When a vacancy of N in wurtzite AlN in P63mc (charge 0, spin 1/2, about Cs symmetry, nucleus: Al with 3 N at 1.88 to 1.90 Å, with the most spin) is calculated with PBEsol on HSE06 geometries, the e²qQ/h of ²⁷Al is 8.47 MHz and the spin density integrated over the atom's Voronoi cell is 0.165 electrons.
When an added W atom in a-Cu$_{50}$Ta$_{50}$ (optimized from starting points in the largest free-volume pockets, avg. over sites) is calculated with r2SCAN (remark: a learned potential made the glass), the q$_{Bader}$(W) at the energy minimum is -0.33 e, the QTAIM atomic volume of W at the equilibrium position is 18.2 Å^3, the local magnetic moment of W in the relaxed position is 0.0 μB and the d$_{min}$(W–X) at rest, X = any neighbouring atom is 2.49 angstrom.
We ran ωB97M-V without VV10//ωB97X-D3(BJ) on gaseous Bi(vinyl)3 (name: trivinylbismuth) and found that its μ$_{tot}$ is 0.07 D.
We ran r²SCAN + T-matrix and Boltzmann transport on Cl at the O position in α-Al$_{2}$O$_{3}$ in R-3c (charge state +1, free-carrier scattering neglected, defect concentration 1 × 10²⁰ cm⁻³, directionally averaged) (remark: this method missed its lab check on dopants that give free carriers; the defect's scattering is probably a little low) and found that its lattice thermal conductivity κ$_{L}$ at 300 K for a boundary mean free path of 20 nm is 11.5 W/m-K, its lattice thermal conductivity κ$_{L}$ at 300 K for a boundary mean free path of 100 nm is 19.0 W/m-K and its lattice thermal conductivity κ$_{L}$ at 300 K for a boundary mean free path of 1000 nm is 28.3 W/m-K.
We ran scalar-relativistic r²SCAN on a neutral Ti atom interacting with a neutral Re atom in vacuum (unrestricted formalism, lowest electronic state obtained) and found that its ⟨S²⟩(R = 1.3 Å) is 0.75, its ⟨S²⟩(R = 1.4 Å) is 0.76, its ⟨S²⟩(R = 1.5 Å) is 0.76, its ⟨S²⟩(R = 1.6 Å) is 0.76, its ⟨S²⟩(R = 1.8 Å) is 0.82 and its ⟨S²⟩(R = 2 Å) is 1.69.
When an O atom (bonded to 1 In, 1 Ga and 2 Zn; 2.91 Å from the defect) at an O vacancy (charge 0; the missing O was bonded to 3 In; nearest metals In at 1.6 Å, In at 2.0 Å, In at 2.2 Å, Ga at 3.0 Å and Zn at 3.2 Å) in amorphous In-Ga-Zn oxide (In:Ga:Zn = 4:2:3) is calculated with HSE06 on r²SCAN geometries (remark: such values missed their lab check; a learned potential made the glass), the NQCC C_Q for ¹⁷O is 3.11 MHz.
We ran r²SCAN-D4//ωB97X-D3(BJ) on the gas-phase dissociative electron attachment e⁻ + SiF3(dmae) → SiF3 + dmae⁻ (dmae: 2-dimethylaminoethoxo) (remark: not checked against measurements) and found that its thermodynamic energy threshold E$_{thr}$ at 0 K is 3.58 eV.
We ran HSE06 on wurtzite-type AlN with boron on 16.7% of the cation sites, filling adjoining basal planes sequentially (no applied stress or strain, modeled with an Al$_{40}$B$_{8}$N$_{48}$ cell) (remark: the same calculation in r2SCAN+rVV10 missed its lab check) and found that its electromechanical coupling coefficient k_t² is 7.5 %.